Simulation summary

CaAl<sub>2</sub>Cl<sub>8</sub> (I4<sub>1</sub>/acd); r²SCAN+rVV10; average Ca Bader charge 1.63 e; average Al Bader charge 2.46 e; average Cl Bader charge -0.82 e